Computed values

When the band of the Hf-Cl stretch of Cl bonded to Hf (one mode per cell) at the reacting site after the step O-HfCl3* + H2 → O-HfHCl2* + HCl (earlier: HfCl4 binds at O-H and loses Cl as HCl) on α-cristobalite SiO2(101) with 4.9 single silanols per nm² (1.6 nm² cell) is calculated with r2SCAN+rVV10 (remark: the product may have lower forms), the mean internuclear distance r of the bonds taking part in the stretch is 2.319 Å and the axial component of the bond's Cartesian interatomic force constant is 14.4 eV/Å².